DFT results

* TcSc5 (#12): r2SCAN average volume per atom 22.6 Å³/atom
* pyroxene NiCaGe2O6: Boltzmann equation in the hybrid HSE06 off-diagonal fraction κOD/κL at room temperature from phonon Boltzmann transport at the HSE06 level 10.59 %, phonon ⟨Γ/ω⟩ at room temperature (HSE06, BTE) 2.03 %
* CrGaO3 (#15): r2SCAN bulk modulus B 193 GPa
* SnCa3N3 (#148): DD-r²SCANH with spin-orbit coupling calculated energy band gap 2.13 eV
* (1 1 3) Ir2UGe2 surface (#129): r2SCAN work function φ 4.07 eV
* Cd2Au3Ba (#63): r2SCAN bulk modulus B 55 GPa
* CrZn3O6 (#2): r²SCAN+rVV10 formation energy -1.70 eV atom⁻¹
* RuGd2LiO6 (#14): HSE06 calculated energy band gap 2.56 eV
* In4AuIr (#123): the Boltzmann equation for a metal (r²SCAN, scaled by Ziman's formula, with PBEsol's spin-orbit correction) r2SCAN Ziman electron-phonon resistivity at 77 K, SOC-corrected where applicable 2.48 micro-ohm cm
* WSi (#198), spin-orbit: if heavy: the bands' velocities (r²SCAN, with PBEsol's spin-orbit correction) ωp (r2SCAN + SOC correction, if any) 3.74 eV
* Ge5Te6 (#166): r²SCAN, intrinsic part, bands filled at 300 K r²SCAN intrinsic SHC for a spin current polarized along its flow direction 195 ħ/e S/cm, σSH (r2SCAN) 273 ħ/e S/cm
* TiDyO3Cl (#12): HSE06 (remark: 4f moments left out) magnetic moment per atom 0.00 μB per atom
* ZnNiO2 (R-3m): r²SCAN+U formation energy -1.41 eV atom⁻¹
* GaAgSeS (#9): AMSET without the carriers' screening of phonons (r²SCAN's bands fitted to HSE06's, with spin-orbit coupling) fraction of hole scattering due to polar phonons in the pure crystal at 600 K 92 %, ratio of the maximum p-type power factor along the best axis to the worst-axis power factor at the same carrier concentration (AMSET, 600 K) 1.9, (S²σ)_max for hole doping along the highest-PF axis (AMSET, T = 600 K) 9.5 μW/(cm K²), σ (p = 10¹⁹ cm⁻³, 600 K, AMSET) 14 S/cm, μh (p = 10¹⁹ cm⁻³, 600 K, AMSET) 9 cm²/(V s)
* BaB2Se6 (#64): HSE06 calculated direct gap Eg^dir 2.63 eV, bandgap calculated with spin–orbit coupling (SOC) 2.61 eV
* Lu4Ca3O9 (#146): r2SCAN lattice thermal conductivity along the most conductive direction at room temperature (BTE, r2SCAN) 3.76 W/m-K